DFT results

## Ta2O4TeI in Cm
DFT (r2SCAN) results
theoretical density: 6.87 g/cm³
decomposition energy (negative if stable): 105 meV atom⁻¹
cohesive energy E$_c$: 6.01 eV/atom
electronic density of states at the Fermi level N(E$_F$): 0.21 per eV per atom

## Bi2 Mg1 O6 Ti1 in No. 14
DFT (r2SCAN) results
theoretical density: 8.08 g/cm³
decomposition energy (negative if stable): 33 meV atom⁻¹
cohesive energy E$_c$: 5.03 eV/atom

## Fe3 Ga1 O6 in No. 33
r2SCAN+U results
theoretical density: 5.22 g/cm³
decomposition energy (negative if stable): 15 meV atom⁻¹

## rhombohedral Bi$_2$Te$_3$ in No. 166
rev-vdW-DF2 results
theoretical density: 7.56 g/cm³
decomposition energy (negative if stable): -46 meV atom⁻¹
experiment: density = 7.7 g/cm³ (rhombohedral, 293 K)